LAK on r2SCAN geometries predicts that an O atom (bonded to 1 In and 3 Ga; 2.67 Å from the defect) at an O vacancy (charge 0; the missing O was bonded to 1 In and 3 Ga; nearest metals Ga at 1.4 Å, In at 2.0 Å, Ga at 2.3 Å, Ga at 2.6 Å and Ga at 3.5 Å) in non-crystalline In–Ga–Zn oxide with [In]:[Ga]:[Zn] = 1:2:1 (remark: such values missed their lab check; a learned potential made the glass; the sign means little, as η is near 1) has a nuclear quadrupole coupling constant C_Q of ¹⁷O of -3.04 MHz.
DFT-r2SCAN predicts that an O atom (bonded to 4 In; 3.56 Å from the defect) at an O vacancy (charge +2; the missing O was bonded to 3 In; nearest metals In at 2.0 Å, In at 2.0 Å, In at 2.2 Å, In at 3.4 Å and In at 3.4 Å) in amorphous ternary oxide containing indium and zinc in a mole ratio of 2 to 1 (remark: such values missed their lab check; a learned potential made the glass; the sign means little, as η is near 1) has a nuclear quadrupole coupling constant C_Q of ¹⁷O of 1.52 MHz and an EFG asymmetry parameter η of 0.91.
LAK on r2SCAN geometries gives an O atom (bonded to 3 In and 1 Zn; 2.74 Å from the defect) at an O vacancy (charge 0; the missing O was bonded to 2 In and 1 Ga; nearest metals In at 1.6 Å, Ga at 1.7 Å, In at 2.2 Å, In at 3.1 Å and Zn at 3.5 Å) in non-crystalline In–Ga–Zn oxide with [In]:[Ga]:[Zn] = 3:1:1 (remark: such values missed their lab check; a learned potential made the glass) a nuclear quadrupole coupling constant C_Q of ¹⁷O of 3.56 MHz.
HSE06 on r2SCAN geometries predicts that an O atom (bonded to 2 Ga; to 2 Ga and 1 Zn without the defect; 1.47 Å from the defect) at interstitial H (charge +1; as a hydroxyl; nearest metals Ga at 2.3 Å, Zn at 2.3 Å, Ga at 2.7 Å, Ga at 3.0 Å and Ga at 3.6 Å) in amorphous ternary oxide containing gallium and zinc in a mole ratio of 5 to 1 (remark: such values missed their lab check; a learned potential made the glass; the sign means little, as η is near 1) has a nuclear quadrupole coupling constant C_Q of ¹⁷O of -5.64 MHz.
r2SCAN with semicore states predicts that an O atom (bonded to 1 Ga and 2 Zn at 1.81 to 1.94 Å) in non-crystalline In–Ga–Zn oxide with [In]:[Ga]:[Zn] = 1:3:6 (no defects, quench #5) (remark: such values missed their lab check; a learned potential made the glass) has a nuclear quadrupole coupling constant C_Q of ¹⁷O of 5.42 MHz.
DFT-r2SCAN predicts that an O atom (bonded to 1 In and 2 Ga; 3.11 Å from the defect) at interstitial H (charge -1; as H on metal; nearest metals Ga at 1.6 Å, In at 2.3 Å, In at 2.9 Å, In at 3.5 Å and In at 3.6 Å) in amorphous ternary oxide containing indium and gallium in a mole ratio of 2 to 1 (remark: such values missed their lab check; a learned potential made the glass; usually not the lowest form at this charge; includes a lasting rearrangement of the glass) has a nuclear quadrupole coupling constant C_Q of ¹⁷O of 4.36 MHz and an EFG asymmetry parameter η of 0.28.
LAK on r2SCAN geometries gives an O atom (bonded to 3 Ga; 3.82 Å from the defect) at an O vacancy holding one H (charge +1; as H on metal; the missing O was bonded to 2 Ga and 1 Zn; nearest metals Ga at 1.7 Å, Ga at 2.2 Å, Zn at 2.7 Å, Ga at 2.9 Å and Ga at 3.5 Å) in non-crystalline In–Ga–Zn oxide with [In]:[Ga]:[Zn] = 1:4:1 (remark: such values missed their lab check; a learned potential made the glass) a nuclear quadrupole coupling constant C_Q of ¹⁷O of 5.50 MHz.
HSE06 on r2SCAN geometries gives an O atom (bonded to 1 In and 2 Ga; 3.57 Å from the defect) at an O vacancy with one H 2.4 Å away (charge -1; as H on metal; the missing O was bonded to 1 In, 1 Ga and 2 Zn; the metals nearest to the vacant site are Zn at 1.5 Å, Zn at 1.6 Å, In at 2.0 Å, Ga at 3.0 Å and Ga at 3.6 Å) in non-crystalline In–Ga–Zn oxide with [In]:[Ga]:[Zn] = 1:1:2 (remark: such values missed their lab check; a learned potential made the glass; it may ionize in a larger cell; metals trap two of the electrons, and in HSE06 such forms are almost never as stable as charge +1; includes a lasting rearrangement of the glass) a nuclear quadrupole coupling constant C_Q of ¹⁷O of 4.32 MHz.
DFT-r2SCAN gives an O atom (bonded to 1 Ga and 2 Zn; 3.02 Å from the defect) at an O vacancy (charge 0; the missing O was bonded to 1 In and 3 Zn; nearest metals Zn at 1.5 Å, In at 1.9 Å, Zn at 2.3 Å, Zn at 2.5 Å and Zn at 3.7 Å) in non-crystalline In–Ga–Zn oxide with [In]:[Ga]:[Zn] = 2:1:2 (remark: such values missed their lab check; a learned potential made the glass) a nuclear quadrupole coupling constant C_Q of ¹⁷O of 5.03 MHz and an EFG asymmetry parameter η of 0.18.
DFT-r2SCAN gives an O atom (bonded to 1 Ga and 3 Zn; 3.61 Å from the defect) at interstitial H (charge +1; as a hydroxyl; nearest metals Zn at 2.3 Å, Zn at 2.4 Å, Zn at 2.4 Å, Zn at 2.6 Å and Ga at 3.6 Å) in amorphous ternary oxide containing gallium and zinc in a mole ratio of 1 to 1 (remark: such values missed their lab check; a learned potential made the glass) a nuclear quadrupole coupling constant C_Q of ¹⁷O of 3.33 MHz and an EFG asymmetry parameter η of 0.68.
DFT-r2SCAN predicts that an O atom (bonded to 2 In and 1 Ga; 3.06 Å from the defect) at interstitial H (charge +1; as a hydroxyl; nearest metals In at 2.7 Å, Zn at 2.9 Å, In at 3.0 Å, Zn at 3.0 Å and In at 3.0 Å) in non-crystalline In–Ga–Zn oxide with [In]:[Ga]:[Zn] = 2:2:1 (remark: such values missed their lab check; a learned potential made the glass; includes a lasting rearrangement of the glass) has a nuclear quadrupole coupling constant C_Q of ¹⁷O of 4.96 MHz and an EFG asymmetry parameter η of 0.23.
LAK on r2SCAN geometries predicts that an O atom (bonded to 3 In and 1 Ga at 1.88 to 2.35 Å) in amorphous ternary oxide containing indium and gallium in a mole ratio of 1 to 1 (no defects, quench #6) (remark: such values missed their lab check; a learned potential made the glass) has a nuclear quadrupole coupling constant C_Q of ¹⁷O of 2.38 MHz.
LAK on r2SCAN geometries gives an O atom (bonded to 1 Ga and 3 Zn; 2.66 Å from the defect) at an O vacancy holding one H (charge -1; as H on metal; the missing O was bonded to 1 Ga and 3 Zn; nearest metals Ga at 1.6 Å, Zn at 1.7 Å, Zn at 2.1 Å, Zn at 2.2 Å and Zn at 3.0 Å) in amorphous ternary oxide containing gallium and zinc in a mole ratio of 1 to 5 (remark: such values missed their lab check; a learned potential made the glass; it may ionize in a larger cell; metals trap two of the electrons, and in HSE06 such forms are almost never as stable as charge +1; the sign means little, as η is near 1) a nuclear quadrupole coupling constant C_Q of ¹⁷O of 2.87 MHz.
LAK on r2SCAN geometries predicts that an O atom (bonded to 3 Ga; 2.75 Å from the defect) (the lower in coupling of 2 such) at an O vacancy with one H 3.2 Å away (charge -1; as H on metal; the missing O was bonded to 3 Ga; the metals nearest to the vacant site are Ga at 1.6 Å, In at 1.8 Å, Ga at 2.1 Å, Ga at 3.1 Å and Ga at 3.4 Å) in amorphous ternary oxide containing indium and gallium in a mole ratio of 1 to 5 (remark: such values missed their lab check; a learned potential made the glass; metals trap two of the electrons, and in HSE06 such forms are almost never as stable as charge +1) has a nuclear quadrupole coupling constant C_Q of ¹⁷O of 4.35 MHz.
r2SCAN with semicore states gives an O atom (bonded to 3 In and 1 Ga at 1.86 to 2.39 Å) in non-crystalline In–Ga–Zn oxide with [In]:[Ga]:[Zn] = 5:1:3 (no defects, quench #6) (remark: such values missed their lab check; a learned potential made the glass) a nuclear quadrupole coupling constant C_Q of ¹⁷O of 4.51 MHz.
DFT-r2SCAN gives an O atom (bonded to 3 Ga and 1 Zn; 3.20 Å from the defect) at interstitial H (charge +1; as a hydroxyl; nearest metals Zn at 2.4 Å, In at 2.6 Å, Zn at 2.8 Å, Ga at 3.2 Å and Ga at 3.4 Å) in amorphous In-Ga-Zn oxide (In:Ga:Zn = 3:2:1) (remark: such values missed their lab check; a learned potential made the glass) a nuclear quadrupole coupling constant C_Q of ¹⁷O of 4.27 MHz and an EFG asymmetry parameter η of 0.21.
DFT-r2SCAN gives an O atom (bonded to 1 In, 1 Ga and 1 Zn; 2.24 Å from the defect) at an O vacancy (charge +2; the missing O was bonded to 1 In, 1 Ga and 1 Zn; nearest metals In at 2.1 Å, Ga at 2.4 Å, Zn at 2.7 Å, Ga at 3.6 Å and Ga at 3.7 Å) in amorphous InGaZnO$_{4}$ generated with a cooling rate of 3 K/ps (remark: such values missed their lab check; a learned potential made the glass; includes a lasting rearrangement of the glass) a nuclear quadrupole coupling constant C_Q of ¹⁷O of 5.29 MHz and an EFG asymmetry parameter η of 0.68.
r2SCAN with semicore states predicts that an O atom (bonded to 3 Ga at 1.84 to 1.92 Å) in amorphous In-Ga oxide (In:Ga = 1:2) (defect-free, quenched sample 5) (remark: such values missed their lab check; a learned potential made the glass) has a nuclear quadrupole coupling constant C_Q of ¹⁷O of -3.56 MHz.
r2SCAN with semicore states gives an O atom (bonded to 1 Ga and 2 Zn at 1.86 to 1.95 Å) in non-crystalline In–Ga–Zn oxide with [In]:[Ga]:[Zn] = 1:1:4 (no defects, quench #5) (remark: such values missed their lab check; a learned potential made the glass) a nuclear quadrupole coupling constant C_Q of ¹⁷O of 5.70 MHz.
DFT-r2SCAN predicts that an O atom (bonded to 2 In and 2 Zn; 3.32 Å from the defect) at an O vacancy (charge +2; the missing O was bonded to 2 In and 1 Zn; nearest metals Zn at 2.1 Å, In at 2.4 Å, In at 2.8 Å, Zn at 3.1 Å and Zn at 3.1 Å) in non-crystalline In–Ga–Zn oxide with [In]:[Ga]:[Zn] = 2:1:3 (remark: such values missed their lab check; a learned potential made the glass; includes a lasting rearrangement of the glass) has a nuclear quadrupole coupling constant C_Q of ¹⁷O of 2.18 MHz and an EFG asymmetry parameter η of 0.32.
HSE06 on r2SCAN geometries gives an O atom (bonded to 4 Zn; 2.70 Å from the defect) at an O vacancy holding one H (charge -1; as H on metal; the missing O was bonded to 1 In and 3 Zn; nearest metals Zn at 1.8 Å, Zn at 2.0 Å, Zn at 2.2 Å, In at 2.7 Å and Zn at 3.0 Å) in amorphous ternary oxide containing indium and zinc in a mole ratio of 1 to 5 (remark: such values missed their lab check; a learned potential made the glass; it may ionize in a larger cell; metals trap two of the electrons, and in HSE06 such forms are almost never as stable as charge +1; includes a lasting rearrangement of the glass) a nuclear quadrupole coupling constant C_Q of ¹⁷O of 4.02 MHz.
DFT-r2SCAN predicts that an O atom (bonded to 2 In and 2 Zn; 3.96 Å from the defect) at an O vacancy holding one H (charge +1; as H on metal; the missing O was bonded to 5 Zn; nearest metals Zn at 1.9 Å, Zn at 2.0 Å, Zn at 2.1 Å, Zn at 2.4 Å and Zn at 2.5 Å) in amorphous In-Zn oxide (In:Zn = 1:2) (remark: such values missed their lab check; a learned potential made the glass) has a nuclear quadrupole coupling constant C_Q of ¹⁷O of 3.17 MHz and an EFG asymmetry parameter η of 0.44.
r2SCAN with semicore states predicts that an O atom (bonded to 2 In and 1 Ga at 1.87 to 2.10 Å) in non-crystalline In–Ga–Zn oxide with [In]:[Ga]:[Zn] = 4:1:1 (no defects, quench #6) (remark: such values missed their lab check; a learned potential made the glass) has a nuclear quadrupole coupling constant C_Q of ¹⁷O of 4.44 MHz.
HSE06 on r2SCAN geometries gives an O atom (bonded to 4 In; 2.61 Å from the defect) at an O vacancy holding one H (charge -1; as H on metal; the missing O was bonded to 3 In; nearest metals In at 1.7 Å, In at 1.9 Å, In at 2.3 Å, Zn at 3.0 Å and In at 3.8 Å) in amorphous ternary oxide containing indium and zinc in a mole ratio of 5 to 1 (remark: such values missed their lab check; a learned potential made the glass; it may ionize in a larger cell; metals trap two of the electrons, and in HSE06 such forms are almost never as stable as charge +1) a nuclear quadrupole coupling constant C_Q of ¹⁷O of 2.43 MHz.